First-principles data

crystal & space group & functional & bulk modulus B$_{0}$ [GPa] \\
\hline
SrPbO2 & P21/m & r²SCAN & 22 \\
Cu$_{2}$HgGeSeS$_{3}$ & #8 & r²SCAN & 73 \\
LiLuS2 & R-3m & r²SCAN & 54 \\
Mg$_{2}$InPN$_{4}$ & #31 & r²SCAN & 157 \\
Nb$_{2}$O$_{2}$(Se$_{2}$O$_{5}$)(SeO$_{3}$)$_{2}$ & #1 & r2SCAN+rVV10 & 43 \\
Mg$_{2}$CdSeS$_{2}$ & #156 & r2SCAN+rVV10 & 78 \\
orthorhombic InS & Pnnm & r2SCAN+rVV10 & 34 \\
B2 CoGa & #221 & r²SCAN & 186 \\
Li$_{2}$PtO$_{2}$ & #71 & r²SCAN & 103 \\
As4SeS2 & R-3m & r2SCAN+rVV10 & 35 \\
LaAgCdAs2 & P3m1 & r2SCAN+rVV10 & 73 \\
rubidium chromate (Rb$_{2}$CrO$_{4}$) & #62 & r²SCAN & 28 \\
Ti$_{4}$AlC$_{2}$ & #63 & GGA-PBEsol & 171 \\
CaTi3O7 & Pnma & r²SCAN & 47 \\
KSrN$_{4}$ & #12 & r2SCAN+rVV10 & 44 \\
HfSe & #187 & r²SCAN & 136 \\
CrAs & P63/mmc & r²SCAN & 103 \\
Ni$_{6}$O$_{7}$ & #2 & r²SCAN & 182 \\
NiRu$_{3}$ & #194 & r²SCAN & 311 \\
NbMn$_{2}$Ni$_{9}$ & #123 & r²SCAN & 199 \\
RhAuBi$_{4}$ & #123 & r2SCAN+rVV10 & 86 \\
Ta$_{2}$Ge & #62 & r²SCAN & 210 \\
ScPdP & Pnma & r²SCAN & 146 \\
OsSbTe & #14 & r²SCAN & 132 \\
potassium hexachloroniobate(V) (KNbCl$_{6}$) & #15 & r2SCAN+rVV10 & 17 \\
YZrN$_{2}$ & #166 & r2SCAN+rVV10 & 220 \\
ScMg$_{2}$Sn & #123 & r²SCAN & 61 \\
LuZr$_{2}$N$_{3}$ & #71 & r²SCAN & 239 \\
GeSbTe3 & R3m & r2SCAN+rVV10 & 33 \\
InSbSe & #62 & r²SCAN & 24 \\
Zr$_{4}$AsTe$_{5}$ & #12 & r2SCAN+rVV10 & 57 \\
Mg$_{2}$Si$_{2}$AsP$_{3}$ & #5 & r²SCAN & 75 \\